{"formula": "BaAuGa2", "case": "(11-20) film, about 9 Å thick (on the ordered crystal's own axes), with In for the outermost Ga", "xc": "r²SCAN", "D(E) averaged from about 0.2 eV below to about 0.2 eV above EF [states/eV per atom]": 0.549}
{"formula": "Sc2ZrZn", "sg": "P4/mmm", "case": "(110) surface, 4.5 Å film", "xc": "optB88-vdW", "D(E) averaged from about 0.2 eV below to about 0.2 eV above EF [states/eV per atom]": 1.066}
{"formula": "MnPtCuAl", "sg": "F-43m", "case": "(110) surface, 8.5 Å film", "xc": "HSE06", "D(E) averaged from about 0.2 eV below to about 0.2 eV above EF [states/eV per atom]": 0.338, "degree of spin polarisation around EF [%]": -2.24, "max. atomic spin moment ms [μB]": 4.438}
{"formula": "LaPdCd", "sg": "P-62m", "case": "(10-10) surface, 13.2 Å film", "xc": "HSE06", "D(E) averaged from about 0.2 eV below to about 0.2 eV above EF [states/eV per atom]": 0.659}